First-principles data

O interstitial at the asymmetric Σ23 (5 -14 3)/(-5 -13 6) grain boundary in bcc Mo (40.5° misorientation) (site ranked 45 of 86 by stability with a machine-learned interatomic potential (1 = most stable), 0.66 solute atoms/nm²) was studied in r2SCAN, where its shortest O–Mo interatomic distance equals 1.96 angstrom, its q_Bader(O solute) equals -1.21 e and its oxygen solute atomic volume from Voronoi tessellation equals 12.2 Å^3.